Simulation summary

r²SCAN run on c-In2O3, nitrogen replacing oxygen, lowest-energy configuration for each charge state (remark: not checked against measurements) finished: V_rel (q = -1, EF = VBM) = 3.2 Å³, defect relaxation volume in charge state -1 at EF = E_CBM = -2.2 Å³, biaxial strain coefficient of the defect formation energy ((001) plane, tensile positive), lowest value over all orientations, charge state -1, Fermi energy at the valence-band edge = -36 meV/%, maximum dE_f/dε over defect orientations for biaxial tensile strain in the (001) plane, q = -1, EF at the VBM = -31 meV/%, strain derivative of the defect formation energy for uniaxial stress along [110] (tensile strain positive), charge state -1, EF at the VBM, minimum over defect orientations = -16 meV/%, strain coefficient of the formation energy (tension positive) for uniaxial loading along [110] with free lateral relaxation, most positive over orientations, charge -1, Fermi level at EV = -8 meV/%
HSE06 on r2SCAN geometries run on amorphous multicomponent oxide with In, Ga and Zn cations in a mole ratio of 4:2:3, Zn atom (bonded to 4 O; 3.13 Å from the defect) at an O vacancy (charge +2; the missing O was bonded to 2 In, 1 Ga and 1 Zn; nearest metals Zn at 2.0 Å, In at 2.2 Å, Ga at 2.3 Å, In at 2.6 Å and Zn at 3.1 Å) (remark: such values missed their lab check; a learned potential made the glass) finished: nuclear quadrupole coupling constant C_Q of ⁶⁷Zn = -16.4 MHz
LAK on r2SCAN geometries run on amorphous multicomponent oxide with In, Ga and Zn cations in a mole ratio of 1:4:1, O atom (neighbours Ga at 1.85 Å (which has 5 O), Ga at 1.93 Å (6 O), In at 2.31 Å (5 O); 2.59 Å from the defect) at interstitial H (charge -1; as H on metal; nearest metals In at 1.9 Å, In at 2.0 Å, Zn at 2.8 Å, In at 2.9 Å and Ga at 3.2 Å) (remark: such values missed their lab check; a learned potential made the glass; usually not the lowest form at this charge) finished: ¹⁷O C_Q = -4.52 MHz, asymmetry parameter of the nuclear quadrupole interaction = 0.67
transition-state theory on ωB97M-V//r2SCAN+rVV10 run on non-crystalline Al2O3 with 7.2 surface OH groups per square nanometer, reaction Hhfac → hfac* + H* (by O-H scission; Hhfac = hexafluoroacetylacetone (enol)), 10 Pa gas pressure, 1.11 nm² cell (remark: r2SCAN+rVV10 missed its lab check on sticking probabilities; no saddle was found; one patch of a glass that a learned potential made; the path is probably at a poor site; the product can fall back, so it assumes a further step that takes 1 s; the slab has a lower form; with estimated vibrations) finished: log10 of the site-normalized net reaction rate in s⁻¹ at 150 °C, with competing channels neglected = -4.1, log10 of the site-normalized net reaction rate in s⁻¹ at 250 °C, with competing channels neglected = -6.1, log10 of the site-normalized net reaction rate in s⁻¹ at 350 °C, with competing channels neglected = -7.6, log10 of the site-normalized net reaction rate in s⁻¹ at 450 °C, with competing channels neglected = -8.7
HSE06 run on silicon dangling bond with two silicon back bonds and one oxygen back bond near the interface of lanthanum-doped HfO2 on SiO2/Si(001), 0.4 Å deep in Si, interface 4, bottom Si(001)/SiO2 interface (remark: one site in one model; this method failed its lab check) finished: thermodynamic charge-state transition energy (0/-1) from the top of the silicon valence band = 1.13 eV, thermodynamic transition level (0/-1), energy below the conduction band minimum of Si = -0.01 eV, trap energy ET − EV for the 0/-1 transition, with respect to the a-HfO2 valence band = 3.88 eV, E_CBM(a-HfO2) − ε(0/-1) = 1.67 eV, trap energy ET − EV for the 0/-1 transition, with respect to the a-SiO2 valence band = 4.83 eV, E_CBM(a-SiO2) − ε(0/-1) = 2.65 eV
dielectric-dependent range-separated hybrid r2SCAN run on cadmium atom replacing gallium in a free-standing GaSe monolayer finished: stable defect charge q (EF = midgap) = -1 e, highest thermodynamically stable charge state = 1 e, lowest accessible stable charge state q = -1 e
r²SCAN run on oxygen vacancy in 4:1:1 amorphous In-Ga-Zn oxide (In:Ga:Zn cation ratio), EF at CBM, ½O2 as reference state, 174-atom structure no. 2 (remark: a learned potential made the glass; not checked against measurements) finished: lowest defect formation energy over all sites, charge state 0 = 2.58 eV
ωB97M-V//ωB97X-D3(BJ) run on gaseous VO2F, name: fluorodioxovanadium finished: cation energy change on optimisation from the neutral molecule's geometry = -0.47 eV, energy change of the anion on relaxation from the neutral geometry = -0.33 eV
harmonic transition-state theory on rev-vdW-DF2 run on elementary step BH3* → BH2* + H* on Br-covered Mo(110) with 6.2 preadsorbed Br atoms per nm², cell cross-section 1.12 nm^2 (remark: this method missed its lab check on clean surfaces' barriers) finished: 200 °C forward rate constant, log10(k/s⁻¹) = 12.4, 300 °C forward rate constant, log10(k/s⁻¹) = 12.5, 400 °C forward rate constant, log10(k/s⁻¹) = 12.6, log10 of the reverse reaction rate per site in s⁻¹ at unit coverages and 300 °C = 9.3
one-shot HSE06 on r2SCAN+rVV10 orbitals and geometries run on T-phase (P42/nmc) Hf0.5Zr0.5O2 (110) film with 6 layers of metal ions and vacuum on both sides, indexed with a = 3.6 Å, b = 3.6 Å, c = 5.2 Å, alternating Hf/Zr layers, coverage of 3 H2O per 26 Å² surface cell on each side (remark: not checked against measurements; some molecules are loosely bound and turn easily; sensitive to the arrangement of H) finished: IP − IP_bare (each from the bulk valence band edge and averaged over both faces) = -1.96 eV
CCSD(T)//ωB97X-D3(BJ) run on gas-phase dissociative ionization e⁻ + GaMe → Ga + CH3⁺ + 2 e⁻ (remark: not checked against measurements) finished: Eth (thermochemical, 0 K) = 12.47 eV
optB88-vdW//r2SCAN+rVV10 run on bare Cu(111), reaction Mo(NMe2)4 → Mo(NMe2)3* + NMe2* (Mo(NMe2)4 = tetrakis(dimethylamido)molybdenum), 0.88 nm² cell (remark: r2SCAN+rVV10 missed its lab check on barriers; crowded by its periodic images; the saddle may be that of another motion) finished: activation energy from the adsorbed state = 0.55 eV, transition-state energy referenced to the reactants at infinite separation = -0.86 eV
r2SCAN+rVV10 run on parallel-stacked 3-layer MoS2 with an AbA BcB AbA sequence, site letters run upward, cations lowercase and anions uppercase, doped between two symmetric gate electrodes, Fermi statistics at 300 K, nuclei fixed (remark: not checked against measurements) finished: p_1/p_tot (layers numbered from the bottom) at hole doping p_tot = 3×10¹³ cm⁻² = 0.23, p_2/p_tot (layers numbered from the bottom) at hole doping p_tot = 3×10¹³ cm⁻² = 0.53, p_3/p_tot (layers numbered from the bottom) at hole doping p_tot = 3×10¹³ cm⁻² = 0.23, p_1/p_tot (layers numbered from the bottom) at hole doping p_tot = 1×10¹³ cm⁻² = 0.21, p_2/p_tot (layers numbered from the bottom) at hole doping p_tot = 1×10¹³ cm⁻² = 0.58, p_3/p_tot (layers numbered from the bottom) at hole doping p_tot = 1×10¹³ cm⁻² = 0.21
HSE06 on r2SCAN geometries run on a-Ga-Zn-O (cation ratio Ga:Zn = 1:2), O atom (bonded to 1 Ga and 3 Zn; 3.85 Å from the defect) at interstitial H (charge +1; as a hydroxyl; nearest metals Zn at 2.3 Å, Zn at 2.4 Å, Ga at 2.5 Å, Zn at 2.5 Å and Zn at 2.6 Å) (remark: such values missed their lab check; a learned potential made the glass) finished: ¹⁷O C_Q = 2.81 MHz
r2SCAN+rVV10 on rev-vdW-DF2 geometries run on bare W(110) substrate, ordered monolayer of the carboxylic acid C19H38O2 (R-COOH → RCOO* + ½ H2, R = octadecyl), 4.72 molecules/nm², 1 per cell (remark: this kind of calculation missed its lab check; such changes were mostly too negative) finished: ΔWF upon coating = -2.38 eV
LAK on r2SCAN geometries run on amorphous multicomponent oxide with In, Ga and Zn cations in a mole ratio of 1:3:2, In atom (neighbours O at 2.04, 2.10, 2.13 and 2.25 Å; nearest metal Ga at 3.07 Å; 2.04 Å from the defect) at an O vacancy (charge +1; the missing O was bonded to 2 In, 1 Ga and 1 Zn; nearest metals In at 2.0 Å, In at 2.0 Å, Ga at 2.2 Å, Zn at 2.5 Å and Zn at 3.6 Å) (remark: a learned potential made the glass; this form is never the stable one in HSE06) finished: s-projected atomic spin population (PAW sphere) = 0.033 electrons, p component of the local spin magnetization in the PAW sphere = 0.027 electrons, spin-up minus spin-down d occupation in the atom's PAW sphere = 0.005 electrons